formula, symmetry, system, theory, temperature of its mean structure's first change of symmetry in dynamics under a universal potential [K]
orthorhombic scandium rhodium germanide ScRh3Ge2, "Imma, orthorhombic", temperature: 1600, "PET-MAD, by heating in classical dynamics", 450